the Hf6CuAs2 (10-10) surface (space group P-62m) (film thickness 6.3 Å) was studied in r²SCAN, where its density of states within about 0.2 eV of the Fermi level equals 1.193 states/eV per atom. The (10-10) surface of Ag2V3S6Te (space group P-62m) (14.1 Å film) was studied in r²SCAN, where its mean distance to the nearest neighbour equals 2.368 Å, its distance between the film's outermost nuclei equals 13.02 Å and its shortest distance between two atoms equals 2.171 Å. The point defect Ru_Ir in rutile iridium(IV) oxide (1-in-8 replacement) was studied in LDA (remark: doubtful: it includes the strain energy of another functional's geometry), where its substitution energy equals -0.86 eV. Within HSE06, the KNa2CrO4 (100) surface (space group I-42m) (film thickness 8.6 Å) is found to have a largest spin moment on one atom of 0.851 μB. Within PBEsol, the point defect Hf_Ta (site 2 of 2) in TaSi2C3 (space group Cm) (1-in-6 replacement) is found to have a density of states within about 0.4 eV of the Fermi level of 0.263 states/eV per atom. Within MACE-MPA-0 (machine-learned potential), the point defect As_Sn (next to 6 Nb and 6 Sn) in Nb3TiC2Sn2 (space group P3m1) (1-in-8 replacement) is found to have a substitution energy of -0.27 eV. CsH2I (space group Pmmn) was studied in PBEsol, where its extinction coefficient at 193 nm equals 1.182, its mean electronic relative permittivity equals 2.950 and its long-wavelength refractive index (mean over directions) equals 1.718. Within MACE-MPA-0 (machine-learned potential), Ta2Co5NiAl4 (space group I4/mmm) is found to have a volume of 12.6 Å³ per atom. The point defect Pb_Al in Ti4AlCN2 (space group P63/mmc) (dopant: Pb, 12.5%) was studied in HSE06, where its density of states within about 0.4 eV of the Fermi level equals 0.270 states/eV per atom. Within r²SCAN, the point defect V_In^{0} (site 2 of 5) in In5Ga2As7 (space group R3m) (42-atom supercell) (remark: doubtful: the moment doesn't fit the electron count, so bands are partly filled on this k-mesh) is found to have a net spin moment of the cell of 0.555 μB and a largest spin moment on one atom of 0.126 μB. The point defect Ba_Sc in scandium orthoaluminate perovskite (space group Pnma) (1-in-8 replacement) was studied in vdW-DF-cx, where its net spin moment of the cell equals 1 μB and its largest spin moment on one atom equals 0.205 μB. TaCo2 (space group Fd-3m) was studied in HSE06 (remark: doubtful: the cell isn't fully relaxed), where its density of states within about 0.4 eV of the Fermi level equals 0.584 states/eV per atom, its spin polarisation near the Fermi level equals -22.05 % and its largest spin moment on one atom equals 2.257 μB.